Within DFT (r2SCAN), Hf incorporated on the W sublattice (HfW) in tungsten oxide WO3 (space group #129) (on 1 of 8 sublattice sites) is found to have a computed widest DOS gap near the Fermi level E_F of 1.573 eV and a computed HOMO-LUMO energy gap ΔE_HL of 0.000 eV. Experiment gives undoped WO3 (P21/c) a band gap of 2.6 eV. Si substituting for Ga in Ca3Ir2Ga (space group R-3c) (1 in 4) was studied in rev-vdW-DF2 (remark: doubtful: it includes the strain energy of another functional's geometry), where its ΔE_sub equals -0.5 eV. Within OFR2, Cu incorporated on the Ni sublattice (Cu_Ni) in vanadium nickel phosphide VNiP (space group #189) (on 1 of 9 sublattice sites) (remark: doubtful: it includes the strain energy of another functional's geometry) is found to have a ΔE_sub of 1.2 eV. Within hybrid DFT (HSE06), C substituting for Se (6-fold site) in Ti3Se4 (space group P63/m) (1 in 16) (remark: doubtful: the average over energy may be far from the value at the Fermi level itself, and can even change the other way) is found to have a DOS within ~0.4 eV of E_F of 0.388 states/eV per atom. Within OFR2, Bi incorporated on the Te sublattice (BiTe) in Zr2N2Te (space group #194) (on 1 of 6 sublattice sites) is found to have a DOS within ~0.4 eV of E_F of 0.154 states/eV per atom. Ni5SiSeS (space group #63) was studied in SG4 (remark: doubtful: it includes the strain energy of another functional's geometry), where its energy relative to the composition-weighted average of Ni5SiSe2 and Ni5SiS2 in their I4/mmm forms equals -1.096 meV atom⁻¹. intermetallic Sc8Fe3RuPd4 (space group #139) was studied in TM (remark: doubtful: it includes the strain energy of another functional's geometry), where its energy relative to the composition-weighted average of Sc2RuPd and Sc2FePd in their P4/mmm forms equals 3.356 meV atom⁻¹. Within DFT (r2SCAN), ordered CdS0.6Se0.4 (0 1 0) (space group #8) (slab thickness = 6.3 Å) is found to have a specific surface energy of 0.4 J m-2. Within DFT-LDA, the ruthenium tantalum niobium carbide Ru2TaNbC3 (space group #2) (remark: doubtful: it includes the strain energy of another functional's geometry) is found to have an energy relative to the composition-weighted average of Ru2Ta2C3 and Ru2Nb2C3 in their C2/m forms of -0.149 meV atom⁻¹. ordered In0.25Ga0.25Al0.5P (1 0 0) (space group #121) (slab thickness = 8.4 Å) was studied in hybrid DFT (HSE06), where its specific surface energy equals 1.2 J m-2. Within EAM (force field), intermetallic Mg5Zr4 (1 0 1) (space group #139) (slab thickness = 7.6 Å) is found to have a specific surface energy of 1.3 J m-2. Y5ScN6 (space group C2/m) was studied in GLLB-SC, where its direction-averaged hole mass m_h (harmonic mean) equals 0.446 m₀. intermetallic Ti4Mn3Ir (space group #47) was studied in SevenNet-0 (machine-learned potential), where its isotropic shear modulus μ (Hill approximation) equals 74.88 GPa, its Hill Young's modulus E_H equals 201.5 GPa, its highest Gamma-point phonon wavenumber of the calculated cell equals 335.7 cm^-1, its Poisson's ratio (Hill) equals 0.346, its speed of sound (longitudinal, polycrystalline) equals 6.178 km s⁻¹ and its S-wave velocity of the polycrystalline material equals 3.000 km s⁻¹. Tl incorporated on the Pb sublattice (TlPb) (site 2 of 2) in ordered Cs1.5Rb0.5CdPb (space group #6) (on 1 of 8 sublattice sites) was studied in DFT (r2SCAN), where its total spin magnetic moment of the cell equals 1 Bohr magnetons and its max. atomic spin moment m_s equals 0.128 Bohr magnetons. Within RPA@r²SCAN, the strontium lead oxide SrPb3O4 (space group #221) (remark: doubtful: the cell and its end members may not have kept one structure) is found to have an energy relative to the composition-weighted average of SrO and PbO in their Fm-3m forms of -29.85 meV atom⁻¹. Cl incorporated on the Se sublattice (ClSe) (site 2 of 2) in a sheet of ordered MoS1.25Se0.5Te0.25 (on 1 of 8 sublattice sites) was studied in DFT (r2SCAN), where its total spin magnetic moment of the cell equals 1 Bohr magnetons and its max. atomic spin moment m_s equals 0.647 Bohr magnetons.